| compound | space group | theory | volume [Å3/atom] |
|---|---|---|---|
| monoclinic GdLa₄O₇ | Cm | DFT-r2SCAN | 16.7 |
| orthorhombic HfSi₃ | Pmma | DFT-r2SCAN | 17.1 |
| monoclinic WTi₂CoN₅ | Cm | DFT-HSE06 | 10.6 |
| monoclinic OsNa₂F₇ | C2/m | DFT-r2SCAN | 16.0 |
| orthorhombic TaGaO₂ | Cmcm | DFT-r2SCAN | 16.8 |
| tetragonal Ti₂LaN₃ | I4/mmm | DFT-r2SCAN | 13.0 |
| CoNi2Ge2 | Pnma | DFT-r2SCAN | 12.5 |
| monoclinic WRuO₆ | P2 | r²SCAN+rVV10 | 11.9 |
| Ge3O5 | P21/c | r²SCAN+rVV10 | 10.7 |
| monoclinic BiSn₂InCs₄ | C2/c | DFT-r2SCAN | 47.8 |
| Ni2MoSe5 | P-3 | r²SCAN+rVV10 | 18.8 |
| orthorhombic Ra₂SiO₄ | Pnma | DFT-HSE06 | 17.1 |
| NaFe4Sb12 | R3 | DFT-r2SCAN | 25.6 |
| CmOI | P4/nmm | r²SCAN+rVV10 | 24.6 |
| tetragonal MoCoNiS₄ | I4̄2d | r²SCAN+rVV10 | 16.0 |
| rhombohedral TlCd₄As₃ | R3̄m | DFT-r2SCAN | 26.1 |